First-principles data

SevenNet-l3i5 (machine-learned potential) run on Ni2In-type Mn2Sn finished: formation enthalpy = 0.12 eV atom⁻¹